Computed values

| Crystal | Symmetry | Case | Theory | Remark | Result | experimental value |
|---|---|---|---|---|---|---|
| CsSbAs | C2/m | temperature: 300 | r2SCAN+rVV10 | - | lattice thermal conductivity in its best direction at 300 K by the Boltzmann equation in r2SCAN 1.52 W/(m K); mean lattice thermal conductivity with one isotope of each element at 300 K by the Boltzmann equation in r2SCAN 0.90 W/(m K); share of the heat-carrying phonons' scattering that is by four-phonon collisions at 300 K by the Boltzmann equation in r2SCAN 19.2 %; free path beyond which half of the heat is carried at 300 K by the Boltzmann equation in r2SCAN 6.3 nm; lattice thermal conductivity along a at 300 K by the Boltzmann equation in r2SCAN 0.47 W/(m K); lattice thermal conductivity along b at 300 K by the Boltzmann equation in r2SCAN 1.52 W/(m K) | - |
| monoclinic Sr2EuNb4O8Te | P21/m, no. 11 | temperature: 300 | r²SCAN | without scattering by spins | lattice thermal conductivity in its best direction at 300 K by the Boltzmann equation in r2SCAN 12.44 W/(m K); mean lattice thermal conductivity with one isotope of each element at 300 K by the Boltzmann equation in r2SCAN 8.81 W/(m K); lattice thermal conductivity along a at 300 K by the Boltzmann equation in r2SCAN 12.44 W/(m K); lattice thermal conductivity along b at 300 K by the Boltzmann equation in r2SCAN 11.93 W/(m K); lattice thermal conductivity along c at 300 K by the Boltzmann equation in r2SCAN 1.94 W/(m K) | - |
| orthorhombic Cs5GeBi2As | Pnma, no. 62 | temperature: 300 | r²SCAN | - | lattice thermal conductivity in its best direction at 300 K by the Boltzmann equation in r2SCAN 0.31 W/(m K); mean lattice thermal conductivity with one isotope of each element at 300 K by the Boltzmann equation in r2SCAN 0.24 W/(m K); share of the heat-carrying phonons' scattering that is by four-phonon collisions at 300 K by the Boltzmann equation in r2SCAN 13.0 %; free path beyond which half of the heat is carried at 300 K by the Boltzmann equation in r2SCAN 8.0 nm; lattice thermal conductivity along a at 300 K by the Boltzmann equation in r2SCAN 0.20 W/(m K); lattice thermal conductivity along b at 300 K by the Boltzmann equation in r2SCAN 0.31 W/(m K) | - |
| orthorhombic Cs4ZnSnSb2Te2 | Pccm, no. 49 | temperature: 300 | r²SCAN | - | lattice thermal conductivity in its best direction at 300 K by the Boltzmann equation in r2SCAN 0.89 W/(m K); mean lattice thermal conductivity with one isotope of each element at 300 K by the Boltzmann equation in r2SCAN 0.55 W/(m K); share of the heat-carrying phonons' scattering that is by four-phonon collisions at 300 K by the Boltzmann equation in r2SCAN 10.9 %; free path beyond which half of the heat is carried at 300 K by the Boltzmann equation in r2SCAN 15.3 nm; lattice thermal conductivity along a at 300 K by the Boltzmann equation in r2SCAN 0.41 W/(m K); lattice thermal conductivity along b at 300 K by the Boltzmann equation in r2SCAN 0.32 W/(m K) | - |
| monoclinic K2HgZn2SnTe6 | C2/c, no. 15 | temperature: 300 | r2SCAN+rVV10 | - | lattice thermal conductivity in its best direction at 300 K by the Boltzmann equation in r2SCAN 0.33 W/(m K); mean lattice thermal conductivity with one isotope of each element at 300 K by the Boltzmann equation in r2SCAN 0.28 W/(m K); share of the heat-carrying phonons' scattering that is by four-phonon collisions at 300 K by the Boltzmann equation in r2SCAN 20.2 %; free path beyond which half of the heat is carried at 300 K by the Boltzmann equation in r2SCAN 9.8 nm; lattice thermal conductivity along a at 300 K by the Boltzmann equation in r2SCAN 0.33 W/(m K); lattice thermal conductivity along b at 300 K by the Boltzmann equation in r2SCAN 0.30 W/(m K) | - |
| orthorhombic CaRe2N4 | Pnnm, no. 58 | temperature: 300 | r²SCAN | - | lattice thermal conductivity in its best direction at 300 K by the Boltzmann equation in r2SCAN 34.49 W/(m K); mean lattice thermal conductivity with one isotope of each element at 300 K by the Boltzmann equation in r2SCAN 25.16 W/(m K); share of the heat-carrying phonons' scattering that is by four-phonon collisions at 300 K by the Boltzmann equation in r2SCAN 4.2 %; free path beyond which half of the heat is carried at 300 K by the Boltzmann equation in r2SCAN 59.3 nm; lattice thermal conductivity along a at 300 K by the Boltzmann equation in r2SCAN 5.31 W/(m K); lattice thermal conductivity along b at 300 K by the Boltzmann equation in r2SCAN 34.07 W/(m K) | - |
| monoclinic Cs2AgIn2GaTe6 | C2/c, no. 15 | temperature: 300 | r²SCAN | - | lattice thermal conductivity in its best direction at 300 K by the Boltzmann equation in r2SCAN 0.40 W/(m K); mean lattice thermal conductivity with one isotope of each element at 300 K by the Boltzmann equation in r2SCAN 0.34 W/(m K); share of the heat-carrying phonons' scattering that is by four-phonon collisions at 300 K by the Boltzmann equation in r2SCAN 20.2 %; free path beyond which half of the heat is carried at 300 K by the Boltzmann equation in r2SCAN 20.3 nm; lattice thermal conductivity along a at 300 K by the Boltzmann equation in r2SCAN 0.40 W/(m K); lattice thermal conductivity along b at 300 K by the Boltzmann equation in r2SCAN 0.40 W/(m K) | - |
| orthorhombic ordered MgSe0.5S0.5 | Pna21, no. 33 | - | r²SCAN | - | lattice thermal conductivity in its best direction at 300 K by the Boltzmann equation in r2SCAN 12.13 W/(m K) | - |
| Ag3TaTe4 | P-43m | temperature: 300 | r2SCAN+rVV10 | - | lattice thermal conductivity in its best direction at 300 K by the Boltzmann equation in r2SCAN 2.23 W/(m K); mean lattice thermal conductivity with one isotope of each element at 300 K by the Boltzmann equation in r2SCAN 2.24 W/(m K); share of the heat-carrying phonons' scattering that is by four-phonon collisions at 300 K by the Boltzmann equation in r2SCAN 33.3 %; free path beyond which half of the heat is carried at 300 K by the Boltzmann equation in r2SCAN 87.1 nm; lattice thermal conductivity along a at 300 K by the Boltzmann equation in r2SCAN 2.23 W/(m K); lattice thermal conductivity along b at 300 K by the Boltzmann equation in r2SCAN 2.23 W/(m K) | - |
| CdZnSb4 | P41 | temperature: 300 | r2SCAN+rVV10 | - | lattice thermal conductivity in its best direction at 300 K by the Boltzmann equation in r2SCAN 4.12 W/(m K); mean lattice thermal conductivity with one isotope of each element at 300 K by the Boltzmann equation in r2SCAN 3.83 W/(m K); share of the heat-carrying phonons' scattering that is by four-phonon collisions at 300 K by the Boltzmann equation in r2SCAN 10.5 %; free path beyond which half of the heat is carried at 300 K by the Boltzmann equation in r2SCAN 214.9 nm; lattice thermal conductivity along a at 300 K by the Boltzmann equation in r2SCAN 4.12 W/(m K); lattice thermal conductivity along b at 300 K by the Boltzmann equation in r2SCAN 4.12 W/(m K) | - |
| tetragonal CdGa2SiP4 | I-42m, no. 121 | temperature: 300 | r²SCAN | - | lattice thermal conductivity in its best direction at 300 K by the Boltzmann equation in r2SCAN 25.20 W/(m K); mean lattice thermal conductivity with one isotope of each element at 300 K by the Boltzmann equation in r2SCAN 24.57 W/(m K); share of the heat-carrying phonons' scattering that is by four-phonon collisions at 300 K by the Boltzmann equation in r2SCAN 7.8 %; free path beyond which half of the heat is carried at 300 K by the Boltzmann equation in r2SCAN 519.6 nm; lattice thermal conductivity along a at 300 K by the Boltzmann equation in r2SCAN 25.20 W/(m K); lattice thermal conductivity along b at 300 K by the Boltzmann equation in r2SCAN 25.20 W/(m K) | - |
| hexagonal LiAlW2Si3N8 | P63/mmc, no. 194 | - | r²SCAN | - | lattice thermal conductivity in its best direction at 300 K by the Boltzmann equation in r2SCAN 97.76 W/(m K) | - |
| tetragonal K2NiH4 | I4/mmm, no. 139 | temperature: 300 | r²SCAN | - | lattice thermal conductivity in its best direction at 300 K by the Boltzmann equation in r2SCAN 3.89 W/(m K); mean lattice thermal conductivity with one isotope of each element at 300 K by the Boltzmann equation in r2SCAN 3.94 W/(m K); share of the heat-carrying phonons' scattering that is by four-phonon collisions at 300 K by the Boltzmann equation in r2SCAN 20.0 %; free path beyond which half of the heat is carried at 300 K by the Boltzmann equation in r2SCAN 15.0 nm; lattice thermal conductivity along a at 300 K by the Boltzmann equation in r2SCAN 3.86 W/(m K); lattice thermal conductivity along b at 300 K by the Boltzmann equation in r2SCAN 3.86 W/(m K) | - |
| tetragonal Be6SiO8 | P-42m, no. 111 | temperature: 300 | r²SCAN | - | lattice thermal conductivity in its best direction at 300 K by the Boltzmann equation in r2SCAN 107.70 W/(m K); mean lattice thermal conductivity with one isotope of each element at 300 K by the Boltzmann equation in r2SCAN 104.47 W/(m K); share of the heat-carrying phonons' scattering that is by four-phonon collisions at 300 K by the Boltzmann equation in r2SCAN 1.9 %; free path beyond which half of the heat is carried at 300 K by the Boltzmann equation in r2SCAN 101.9 nm; lattice thermal conductivity along a at 300 K by the Boltzmann equation in r2SCAN 100.74 W/(m K); lattice thermal conductivity along b at 300 K by the Boltzmann equation in r2SCAN 100.74 W/(m K) | - |
| orthorhombic ordered CdSb0.5As0.5 | Pca21, no. 29 | temperature: 300 | r2SCAN+rVV10 | - | lattice thermal conductivity in its best direction at 300 K by the Boltzmann equation in r2SCAN 1.27 W/(m K); mean lattice thermal conductivity with one isotope of each element at 300 K by the Boltzmann equation in r2SCAN 1.10 W/(m K); share of the heat-carrying phonons' scattering that is by four-phonon collisions at 300 K by the Boltzmann equation in r2SCAN 15.0 %; free path beyond which half of the heat is carried at 300 K by the Boltzmann equation in r2SCAN 63.8 nm; lattice thermal conductivity along a at 300 K by the Boltzmann equation in r2SCAN 1.27 W/(m K); lattice thermal conductivity along b at 300 K by the Boltzmann equation in r2SCAN 1.00 W/(m K) | - |
| ScGeSbTe4 | Pnma | temperature: 300 | r2SCAN+rVV10 | - | lattice thermal conductivity in its best direction at 300 K by the Boltzmann equation in r2SCAN 2.08 W/(m K); mean lattice thermal conductivity with one isotope of each element at 300 K by the Boltzmann equation in r2SCAN 1.21 W/(m K); share of the heat-carrying phonons' scattering that is by four-phonon collisions at 300 K by the Boltzmann equation in r2SCAN 10.4 %; free path beyond which half of the heat is carried at 300 K by the Boltzmann equation in r2SCAN 15.2 nm; lattice thermal conductivity along a at 300 K by the Boltzmann equation in r2SCAN 0.70 W/(m K); lattice thermal conductivity along b at 300 K by the Boltzmann equation in r2SCAN 2.08 W/(m K) | - |
| ZnPt2O3 | I-4m2 | temperature: 300 | r²SCAN | - | lattice thermal conductivity in its best direction at 300 K by the Boltzmann equation in r2SCAN 45.65 W/(m K); mean lattice thermal conductivity with one isotope of each element at 300 K by the Boltzmann equation in r2SCAN 37.57 W/(m K); share of the heat-carrying phonons' scattering that is by four-phonon collisions at 300 K by the Boltzmann equation in r2SCAN 8.1 %; free path beyond which half of the heat is carried at 300 K by the Boltzmann equation in r2SCAN 70.4 nm; lattice thermal conductivity along a at 300 K by the Boltzmann equation in r2SCAN 45.65 W/(m K); lattice thermal conductivity along b at 300 K by the Boltzmann equation in r2SCAN 45.65 W/(m K) | - |
| hexagonal AlSb | P63mc, no. 186 | - | r²SCAN | - | lattice thermal conductivity in its best direction at 300 K by the Boltzmann equation in r2SCAN 50.90 W/(m K) | - |
| monoclinic MgZn2Sb3 | P21/c, no. 14 | temperature: 300 | r²SCAN | - | lattice thermal conductivity in its best direction at 300 K by the Boltzmann equation in r2SCAN 1.52 W/(m K); mean lattice thermal conductivity with one isotope of each element at 300 K by the Boltzmann equation in r2SCAN 1.29 W/(m K); share of the heat-carrying phonons' scattering that is by four-phonon collisions at 300 K by the Boltzmann equation in r2SCAN 14.1 %; free path beyond which half of the heat is carried at 300 K by the Boltzmann equation in r2SCAN 55.5 nm; lattice thermal conductivity along a at 300 K by the Boltzmann equation in r2SCAN 1.30 W/(m K); lattice thermal conductivity along b at 300 K by the Boltzmann equation in r2SCAN 1.09 W/(m K) | - |
| pyrite-type MgTe2 | - | temperature: 300 | r2SCAN+rVV10 | - | lattice thermal conductivity in its best direction at 300 K by the Boltzmann equation in r2SCAN 4.40 W/(m K); mean lattice thermal conductivity with one isotope of each element at 300 K by the Boltzmann equation in r2SCAN 4.90 W/(m K); share of the heat-carrying phonons' scattering that is by four-phonon collisions at 300 K by the Boltzmann equation in r2SCAN 21.4 %; free path beyond which half of the heat is carried at 300 K by the Boltzmann equation in r2SCAN 32.9 nm; lattice thermal conductivity along a at 300 K by the Boltzmann equation in r2SCAN 4.40 W/(m K); lattice thermal conductivity along b at 300 K by the Boltzmann equation in r2SCAN 4.40 W/(m K) | - |
| cubic AlN | F-43m, no. 216 | temperature: 300 | r2SCAN+rVV10 | - | lattice thermal conductivity in its best direction at 300 K by the Boltzmann equation in r2SCAN 321.45 W/(m K); mean lattice thermal conductivity with one isotope of each element at 300 K by the Boltzmann equation in r2SCAN 321.80 W/(m K); share of the heat-carrying phonons' scattering that is by four-phonon collisions at 300 K by the Boltzmann equation in r2SCAN 2.0 %; free path beyond which half of the heat is carried at 300 K by the Boltzmann equation in r2SCAN 173.5 nm; lattice thermal conductivity along a at 300 K by the Boltzmann equation in r2SCAN 321.45 W/(m K); lattice thermal conductivity along b at 300 K by the Boltzmann equation in r2SCAN 321.45 W/(m K) | AlN (2H, P63mc): thermal conductivity = 2.85 W/(cm K), or 285 W/(m K) |
| cubic ordered Hg0.25Zn0.75Se | P-43m, no. 215 | temperature: 300, grain: 50 | r2SCAN+rVV10 | - | lattice thermal conductivity in its best direction at 300 K by the Boltzmann equation in r2SCAN 2.88 W/(m K); mean lattice thermal conductivity with one isotope of each element at 300 K by the Boltzmann equation in r2SCAN 2.94 W/(m K); share of the heat-carrying phonons' scattering that is by four-phonon collisions at 300 K by the Boltzmann equation in r2SCAN 24.0 %; free path beyond which half of the heat is carried at 300 K by the Boltzmann equation in r2SCAN 17.2 nm; lattice thermal conductivity along a at 300 K by the Boltzmann equation in r2SCAN 2.88 W/(m K); lattice thermal conductivity along b at 300 K by the Boltzmann equation in r2SCAN 2.88 W/(m K) | - |
| monoclinic RaSiO3 | C2/c, no. 15 | - | r²SCAN | - | lattice thermal conductivity in its best direction at 300 K by the Boltzmann equation in r2SCAN 2.86 W/(m K) | - |
| rhombohedral Sc25Pt4Au21Sn21Sb4 | R3m, no. 160 | - | r2SCAN+rVV10 | - | lattice thermal conductivity in its best direction at 300 K by the Boltzmann equation in r2SCAN 8.83 W/(m K) | - |